| crystal | symmetry | method | lightness in the CIE L*a*b* color space | a* coordinate in CIELAB color space | CIELAB b* | C* (CIELAB color) |
|---|---|---|---|---|---|---|
| Y4Ir3Pd | P4/mmm | r²SCAN | 75 | 5 | 16 | 16 |
| Sn₃Pt₂PdLa₂Ca | No. 38 | r²SCAN | 76 | 2 | 4 | 4 |
| AuNi₂Se₄ | No. 2 | r²SCAN | 71 | 0.00 | 12 | 12 |
| HfNb4Mo5 | P4/mmm | r²SCAN | 79 | 2 | 2 | 3 |
| Sc₃Se₂S₂ | No. 12 | r²SCAN | 52 | -3 | -12 | 13 |
| GaZn₂Ti₅ | No. 139 | r²SCAN | 79 | 0.00 | 4 | 4 |
| W₅Ta₃ | No. 123 | r²SCAN | 79 | 1 | 2 | 3 |
| Ti6AlP2 | P-62m | r²SCAN | 76 | 12 | 1 | 12 |